DFT results

With r2SCAN-D4//ωB97X-D3(BJ), we obtain for the gas-phase abstraction Cu(iPr-amd) + H → Cu(CH3CH(CH2)NC(CH3)NCH(CH3)CH3) + H2 (iPr-amd: N,N'-diisopropylacetamidinate) (remark: the same calculation in ωB97M-V missed its lab check on transition metals' reaction enthalpies) a H(products) − H(reactants) at 298 K of -85.1 kJ/mol.

Calculations on the gas-phase ligand exchange Ir(MeCp)(cod) + Al(CH3)3 → Ir(CH3)(cod) + Al(MeCp)(CH3)2 (cod: 1,5-cyclooctadiene) with ωB97M-V//ωB97X-D3(BJ) (remark: not checked against measurements) yield a H(products) − H(reactants) at 298 K of 183.3 kJ/mol, a ΔG_rxn (100 °C, 1 bar) of 175.2 kJ/mol, a ΔG_rxn (200 °C, 1 bar) of 172.6 kJ/mol, a ΔG_rxn (300 °C, 1 bar) of 169.9 kJ/mol and a ΔG_rxn (400 °C, 1 bar) of 167.1 kJ/mol.

With r2SCAN-D4//PBE0-D3(BJ), we obtain for the gas-phase reaction Al(CH3)Br2 → AlBr2 + CH3 (remark: not checked against measurements) a 298 K enthalpy of reaction of 315.6 kJ/mol.

With r2SCAN-D4//ωB97X-D3(BJ), we obtain for the gas-phase reaction Al(CH3CH(CH3)O)(CH3)2 + cyclo[NHSiH2NHSiH2] → Al(NHSiH2NHSiH2OCH(CH3)2)(CH3)2 (second reactant: a molecular model of a silazane ring of two Si; surface modeled: silicon nitride) (remark: not checked against measurements; the new group bends back onto the metal, which a surface may not allow; a structure keeps a stray imaginary mode; the bond is only partly broken in the product) a H(products) − H(reactants) at 298 K of -173.2 kJ/mol.

With CCSD(T)//PBE0-D3(BJ), we obtain for the gas-phase reaction Ni(dmap)2 + H2O → Ni(OH)(dmap) + Hdmap (dmap: 1-dimethylamino-2-propoxo) (remark: not checked against measurements; a ground state's spin is unsure) a molar enthalpy of reaction, Δ_rH_m, at 298 K of 125.6 kJ/mol.

Calculations on the gas-phase reaction Mo(OEt)6 → Mo(OH)(OEt)5 + C2H4 with PBE0-D3(BJ) (remark: not checked against measurements) yield a molar enthalpy of reaction, Δ_rH_m, at 298 K of 85.1 kJ/mol and a reaction entropy ΔSr (298 K, 1 bar) of 180 J/(mol K).

With CCSD(T)//PBE0-D3(BJ), we obtain for the gas-phase reaction Ga(acac) + H2O → Ga(OH) + Hacac (acac: acetylacetonato) (remark: not checked against measurements) a molar enthalpy of reaction, Δ_rH_m, at 298 K of 53.5 kJ/mol.

Calculations on the gas-phase reaction Cu(iPr-amd)2 + H2O → Cu(OH)(iPr-amd) + HiPr-amd (iPr-amd: N,N'-diisopropylacetamidinato) with ωB97M-V//PBE0-D3(BJ) (remark: not checked against measurements) yield a molar enthalpy of reaction, Δ_rH_m, at 298 K of 45.1 kJ/mol, a Gibbs free energy change of the reaction at 298 K and 1 bar of 22 kJ/mol, a Gibbs free energy change of the reaction at 500 K and 1 bar of 5 kJ/mol and a Gibbs free energy change of the reaction at 700 K and 1 bar of -11 kJ/mol.

With PW6B95-D3(BJ)//ωB97X-D3(BJ), we obtain for the gas-phase reaction Si(CH3)3(N(CH3)2) + SiH(OSiH3)3 → Si(CH3)3(Si(OSiH3)3) + HN(CH3)2 (second reactant: a molecular model of a hydride; surface modeled: silica) (remark: not checked against measurements) a H(products) − H(reactants) at 298 K of 63.1 kJ/mol.

Calculations on the gas-phase reaction HfCpCl3 + Si(NH2)4 → Hf(NHSi(NH2)3)Cl3 + CpH (second reactant: a molecular model of an amino group; surface modeled: silicon nitride) with r2SCAN-D4//ωB97X-D3(BJ) (remark: not checked against measurements; the pair has a much lower bound form, so the molecule may stay on the site instead; the new group bends back onto the metal, which a surface may not allow) yield a H(products) − H(reactants) at 298 K of 11.8 kJ/mol.

Calculations on the gas-phase reaction Y(NMe2)3 + NH3 → Y(NH2)(NMe2)2 + HNMe2 with CCSD(T)//PBE0-D3(BJ) (remark: not checked against measurements) yield a molar enthalpy of reaction, Δ_rH_m, at 298 K of -0.6 kJ/mol.

Calculations on the gas-phase reaction P(NiPr2)3 → P(NHiPr)(NiPr2)2 + propene with PBE0-D3(BJ) (remark: not checked against measurements) yield a molar enthalpy of reaction, Δ_rH_m, at 298 K of 48.7 kJ/mol and a reaction entropy ΔSr (298 K, 1 bar) of 210 J/(mol K).